DFT results

Within r²SCAN, Liᵢ in VN (vanadium mononitride) (No. 187) is found to have a net Bader charge of lithium of 0.75 e, a magnetic moment on the Li atom of 0 μ_B, a V_rel of 6.3 Å3, a minimum Li-N distance of 1.66 Å and a minimum Li-V distance of 2.13 Å.
Li on Zn's site next to Li on Zn's site in zinc-blende ZnSe (F-43m) (charge 0, atom: Li with 3 Se at 2.43 to 2.45 Å, part of the defect) was studied in r²SCAN, where its Li Bader charge q (ground state) equals 0.85 e.
Within r²SCAN, Li_Al in titanium aluminum carbide Ti₂AlC (No. 194) (remark: a structure wasn't relaxed in its final electronic state) is found to have a net Bader charge of lithium of 0.83 e, a magnetic moment on the Li atom of 0.13 μ_B, a V_rel of 2.7 Å3, a minimum Li-Ti distance of 2.91 Å and a minimum Li-Al distance of 3.02 Å.
an Li atom occupying an Ru site in amorphous Ru₅₀Zr₅₀ (average over sites) was studied in r²SCAN (remark: a learned potential made the glass), where its Li Bader charge equals 0.82 e, its volume of the Bader basin of Li equals 3.2 Å3, its local magnetic moment of Li equals 0 μ_B and its dNN of Li equals 2.65 Å.
Li on Ga's site next to a vacancy of O in beta-Ga2O3 (C2/m) (charge -2, on the O site with 3 Ga at 1.84 to 1.94 Å and the Ga site with 6 O at 1.94 to 2.07 Å, atom: Li with 5 O at 1.95 to 2.22 Å, part of the defect) was studied in r²SCAN (remark: the vacancy's electrons may be shared out unevenly), where its Li Bader charge q (ground state) equals 0.86 e.